Simulation summary

ZrTiO4 (Pmma), (100) face, d_slab = 5.8 Å / r2SCAN0 / ionization energy: 8.1 eV
orthorhombic MgSiN2 (Pna2_1), (010) face, d_slab = 12.9 Å / PBE0@PBE / ionization energy: 6.8 eV
RbTlO (P4/nmm), (100) surface, 5.1 Å film / DFT-PBEsol / ionization energy: 3.7 eV
tetradymite (Bi2Te2S) (R-3m), sheet, 1 layer / r2SCAN+rVV10 / ionization energy: 5.7 eV